Within r2SCAN+rVV10, BaAgScTe₃ (space group Cmcm) is found to have an average volume per atom of 30.3 Å³/atom. Na₂Ni₂Mo₃O₁₂ (space group P2₁2₁2₁) was studied in r2SCAN+U, where its average volume per atom equals 13.3 Å³/atom.